Simulation summary

compound, space group, case, method, ionization potential [eV]
Tl4ZrTe4, C2/m, "(110) surface, 8.1 Å film", DFT-PBEsol, 4.53